DFT results

We ran r²SCAN on antiperovskite Co3GaN and found that its magnetic moment is 0.64 μB/atom.
When MgCuMn4O8 (F-43m) is calculated with MS2, the magnetic moment is 0.64 μB/atom.
We ran vdW-DF-C09 on lithium niobate-type iron titanium trioxide and found that its magnetic moment is 0.00 μB/atom.
We ran r²SCAN on CaNiO7V2 (Pmmn, no. 59) and found that its magnetic moment is 0.18 μB/atom.
We ran LDA on CoFe4 (I4/mmm, no. 139) and found that its magnetic moment is 2.28 μB/atom.
When FeLa2O6Ti (R-3, no. 148) ((0001) in-plane biaxial strain of -1%) is calculated with MS2, the magnetic moment is 0.00 μB/atom.
When CoLa2O6Ti (Fm-3m, no. 225) (at p = 4 GPa) is calculated with GGA-PBEsol, the magnetic moment is 0.10 μB/atom.
When FePt3B4 (Pm) is calculated with GGA-PBEsol, the magnetic moment is 0.09 μB/atom.